Within DFT-r2SCAN, Ti7Mn8Ga (space group R3m) is found to have a volume of 14.8 Å3/atom.
Within DFT-r2SCAN, CsZn4Fe5S12 (space group P1) is found to have a total magnetic moment per atom of 0.00 μB/atom.
Within DFT-r2SCAN, Co7Ge (space group C2/m) is found to have a total magnetic moment per atom of 1.60 μB/atom.
Within PBEsol+DMFT at 600 K with a fixed double counting, NaCo9Si4 (space group I4/mcm) (double counting: fixed, bands: pbesol, kelvin: 600) is found to have a relative DMFT spectral weight of the magnetic ions at the poorer gap edge (taken as 0 for no gap or a gap set by a wide band) of 0.00 %.
Within DFT-r2SCAN, BaRh2Ge2As4 (space group P21/c) (no spin) is found to have a heat of formation of -0.51 eV atom⁻¹.
Within DFT-r2SCAN, ordered Sr0.6Ca0.4O (space group R-3m) is found to have a calculated Eg (direct) of 3.92 eV.
Within r²SCAN+rVV10, K4Mg2OsTaO6F6 (space group P3m1) is found to have a bulk modulus B0 of 86 GPa.
YSc3O6 (space group R3) was studied in DFT-PBEsol, where its density ρ equals 4.39 g/cm³ and its energy relative to the most stable decomposition products equals 49 meV/atom.
CdFe2Te4 (space group Pmn21) was studied in DFT-HSE06, where its calculated VBM–CBM gap equals 1.19 eV.
TbTiTaN4 (space group Cmc2_1) was studied in DFT-r2SCAN, where its volume equals 11.4 Å3/atom.
Within DFT-r2SCAN, SrTi2Si2 (space group I4/mmm) is found to have a volume of 21.0 Å3/atom.
Cr5B2As (space group I4/mcm) (double counting: fixed, bands: r2scan, kelvin: 600) was studied in r²SCAN+DMFT at 600 K with a fixed double counting, where its relative DMFT spectral weight of the magnetic ions at the poorer gap edge (taken as 0 for no gap or a gap set by a wide band) equals 0.00 %.
Within DFT-r2SCAN, Mg2IrO4 (space group C222_1) (spin polarisation off) is found to have a volume of 10.8 Å3/atom.
MnGeSi2N5 (space group C2/m) was studied in DFT-r2SCAN, where its total magnetic moment per atom equals 0.00 μB/atom.
Within DFT-r2SCAN, MoTcP2 (space group Pmm2) is found to have a density ρ of 7.50 g/cm³, an energy relative to the most stable decomposition products of 55 meV/atom, an atomisation energy per atom of 5.28 eV atom⁻¹ and a N(EF) of 0.42 per eV per atom.
Within DFT-r2SCAN, NbMoAs2 (210) (space group P2_1/m) is found to have a work function φ of 4.37 eV.
Within r²SCAN+U, YCu6O8 (space group Fm-3m) is found to have a volume of 13.2 Å3/atom.
Within DFT-r2SCAN, NdCrOTe (space group P4/nmm) (remark: 4f moments left out) is found to have a largest site-resolved magnetic moment of 3.80 μB, a magnetization of 0.00 T and a ferromagnetic stabilization energy relative to the lowest competing magnetic order of -454 meV per magnetic atom.
Within r²SCAN+U, FeRhO3 (space group R-3) is found to have a spin-spiral stabilization energy relative to the most stable collinear configuration of 0.0 meV per magnetic atom, a fraction of the spin-twist energy cost canceled by competing exchange interactions of 0.00 %, a deviation from collinearity of the nearest mutually rotated spins in the spin spiral of 0.00 degrees and a twist rate of the spin spiral of 0 ° per nm.
TiMo2Si (221) (space group P4_2/mmc) was studied in DFT-r2SCAN, where its surface formation energy equals 2.81 J/m^2.
Within r²SCAN+rVV10, Mo5N6 (space group P6_322) is found to have a total magnetic moment per atom of 0.00 μB/atom.
Within DFT-r2SCAN, Mg3ZrO5 (space group C2/m) (spin polarisation off) is found to have a density ρ of 4.09 g/cm³ and an atomisation energy per atom of 5.88 eV atom⁻¹.
rock-salt CdS was studied in r²SCAN+rVV10, where its calculated VBM–CBM gap equals 0.73 eV. Measurements on CdS (phase not stated) find a band gap of 2.4 eV (direct, bulk).
Within r²SCAN+rVV10, TeSeO (space group P21) is found to have a calculated VBM–CBM gap of 0.86 eV.